Computed values

An O atom (bonded to 1 Ga and 2 Zn; 3.75 Å from the defect) at interstitial H (charge -1; as a hydroxyl; nearest metals Zn at 2.3 Å, In at 2.4 Å, In at 2.7 Å, In at 2.8 Å and In at 3.0 Å) in amorphous 3:1:2 indium-gallium-zinc oxide was studied in r²SCAN (remark: such values missed their lab check; a learned potential made the glass; metals trap two of the electrons, and in HSE06 such forms are almost never as stable as charge +1; includes a lasting rearrangement of the glass), where its C_Q(¹⁷O) equals -4.81 MHz and its η (EFG) equals 0.53.
Within HSE06 on r2SCAN geometries, an O atom (bonded to 4 In; 2.25 Å from the defect) at an O vacancy (charge +2; the missing O was bonded to 2 In and 1 Ga; nearest metals In at 2.1 Å, In at 2.4 Å, Ga at 2.6 Å, Ga at 3.6 Å and In at 3.7 Å) in amorphous In-Ga mixed oxide with a molar In-to-Ga ratio of 1:1 (remark: such values missed their lab check; a learned potential made the glass; includes a lasting rearrangement of the glass) is found to have a C_Q(¹⁷O) of 2.16 MHz.
Within LAK on r2SCAN geometries, an O atom (bonded to 2 In and 1 Ga; 2.90 Å from the defect) at an O vacancy holding one H (charge -1; as H on metal; the missing O was bonded to 2 In and 1 Ga; nearest metals Ga at 1.8 Å, In at 2.2 Å, Zn at 2.7 Å, Ga at 3.0 Å and In at 3.2 Å) in a-InGaZnO4 at a low density of 4.75 g/cm³ (remark: such values missed their lab check; a learned potential made the glass; it may ionize in a larger cell; metals trap two of the electrons, and in HSE06 such forms are almost never as stable as charge +1; the sign means little, as η is near 1) is found to have a C_Q(¹⁷O) of 4.31 MHz.
An O atom (bonded to 1 In and 4 Zn at 1.96 to 2.44 Å) in amorphous In-Zn mixed oxide with a molar In-to-Zn ratio of 1:3 (pristine, quenched model 2) was studied in r²SCAN (remark: such values missed their lab check; a learned potential made the glass), where its C_Q(¹⁷O) equals -1.90 MHz and its η (EFG) equals 0.63.